First-principles data

YPd3Se4 (space group Pm-3n); r²SCAN; V/N: 21.4 Å³ per atom
infinite-layer SrCuO₂; HSE06 with spin-orbit coupling where it matters, averaged at 300 K (remark: without spin-orbit coupling); average hole effective mass (HSE06): 0.66 m₀
CuPdBrCl₃ (space group Pbam); r2SCAN+rVV10; V/N: 23.2 Å³ per atom
CrNbO4 (space group P2/c); r2SCAN+U, with HSE06's ε∞; static dielectric constant κ: 23.7 [experiment: CrNbO4 (P42/mnm): static permittivity 22 (ceramic, at 4 GHz)]
ordered Mg₀.₂Cd₀.₈S (space group I4̄); HSE; calculated band gap E_g: 2.59 eV
K₂GeH₂(102) (space group P1̄); r²SCAN (remark: perhaps lowered by a distortion); surface energy: 0.15 J/m²
La₂Si₂O (space group Pmmn); r²SCAN; elastic shear modulus: 37 GPa; modulus of elasticity: 93 GPa
BaHgSnP₂(111̄) (space group Cc); r²SCAN (remark: may be polar); surface energy: 0.61 J/m²
Fe₂Pt₂O₇ (space group C2/c); r2SCAN+U; enthalpy of formation: -1.10 eV atom⁻¹
ZnHfN₂ (space group Pmc2₁); GGA-PBEsol; minimum principal strain per unit electric field along the polar axis: -15.6 pC/N; highest piezoelectric coupling k² for thickness-shear vibration: 22.1 %; maximum effective transverse piezoelectric coefficient e31,f: 1.87 C/m²; maximum energy harvesting figure of merit e31,f²/ε: 24.7 GPa
calcium yttrium aluminate (CaYAlO₄) (space group I4mm); r²SCAN; static dielectric constant κ: 23.7 [experiment: CaYAlO4 (I4/mmm): static permittivity 18.9 (microwave dielectric ceramic)]
ilmenite-type ZnTiO3 (space group R-3); r²SCAN; theoretical density: 5.20 g/cm^3; decomposition energy (negative if stable): 9 meV atom⁻¹; atomization energy per atom: 5.59 eV atom⁻¹ [experiment: density 5.16 g/cm³]
ordered Na₀.₅Li₀.₅VMoO₆ (space group P1); r2SCAN+rVV10; enthalpy of formation: -2.30 eV atom⁻¹
CuTaO₃ (space group R3̄); r2SCAN+U; net magnetization: 0.00 μB/atom
aluminium monoselenide (AlSe) (space group R3m); HSE06+D3; calculated minimum direct band gap: 3.06 eV; calculated SOC-corrected band gap: 1.68 eV; theoretical density: 3.68 g/cm^3; decomposition energy (negative if stable): 40 meV atom⁻¹
Ba₂AgBi (space group Fm3̄m); r²SCAN; V/N: 37.3 Å³ per atom
CdZnGe2P4 (space group I-4), (103) surface; r²SCAN (remark: may be polar); surface energy: 0.85 J/m²
PdRe2O8 (space group C2221); vdW-DF3-opt2 (remark: with spin-orbit coupling); decomposition energy (negative if stable): 42 meV atom⁻¹
coesite (silicon dioxide), temperature: 600; r²SCAN; lattice thermal conductivity along the most conductive direction at 600 K (BTE, r2SCAN): 4.99 W/(m K); isotropic average of the lattice thermal conductivity tensor at 600 K without isotopic disorder (phonon Boltzmann equation, r2SCAN meta-GGA): 4.24 W/(m K); relative weight of four-phonon processes in the scattering of heat-conducting phonons at 600 K (r2SCAN Boltzmann transport): 26.0 %; Λ at κ_cum/κ_L = 0.5 (r2SCAN phonon BTE, 600 K): 6.6 nm; lattice thermal conductivity along the a axis at 600 K from the Boltzmann transport equation with r2SCAN: 4.52 W/(m K); phonon thermal conductivity along b at 600 K from r²SCAN Boltzmann transport calculations: 3.42 W/(m K)
Mg2Ga4Al (space group I4/mmm), (101) surface; r²SCAN; work function Φ: 4.29 eV
Ba₃Pd₂ (space group P3̄m1); r²SCAN; hyperbolic window width ΔE: 0.00 eV; chroma in the L*a*b* color space: 3; L* value: 67; a* (CIE 1976 L*a*b*): 1; CIELAB b*: -3; lowest of the three principal plasma energies: 2.22 eV
ReRuB4 (space group P-6m2); r²SCAN; K_0: 334 GPa
GaAs₃(011̄5) (space group R3m); r2SCAN+rVV10; surface energy: 0.40 J/m²
Na₄Li₂Fe₃(PO₄)₄ (space group P1̄); r2SCAN+U; min. optical phonon freq.: 44 1/cm
V₂Be₃Si (space group R3̄m); r²SCAN; 300 K resistivity of 8-nm-wide square nanowires calculated with the r²SCAN functional: 63.4 μΩ-cm
AuInSiTe4 (space group P222); perturbation theory (r2SCAN); AMSET input high-frequency relative permittivity: 10.9
Cu₂VTe₂ (space group P3̄m1); Meep, on r2SCAN with the gap of HSE06; wire-grid polarizer extinction ratio at 193 nm: 31.4 dB; transmission of the wire grid at 193 nm: 26 %
NbMoGeSi₃(102) (space group P4mm); r²SCAN; surface energy: 1.99 J/m²
Sm5Bi6 (space group P4/nmm), (001) surface; r2SCAN+rVV10; work function Φ: 4.24 eV
TlNi₃ScHf₃Te₈ (space group Cm); r²SCAN; V/N: 31.9 Å³ per atom
Zn3SiAs2Se2 (space group P-4m2); HSE06 with spin-orbit coupling where it matters, over all directions; m_e*: 0.17 m₀
Tb2MnVO8 (space group I-4m2), temperature: 300; r2SCAN+rVV10 (remark: without scattering by spins); lattice thermal conductivity along the most conductive direction at 300 K (BTE, r2SCAN): 9.79 W/(m K); isotropic average of the lattice thermal conductivity tensor at 300 K without isotopic disorder (phonon Boltzmann equation, r2SCAN meta-GGA): 8.62 W/(m K); lattice thermal conductivity along the a axis at 300 K from the Boltzmann transport equation with r2SCAN: 8.03 W/(m K); phonon thermal conductivity along b at 300 K from r²SCAN Boltzmann transport calculations: 8.03 W/(m K); lattice thermal conductivity along [001] at 300 K obtained by solving the BTE with r2SCAN force constants: 9.79 W/(m K)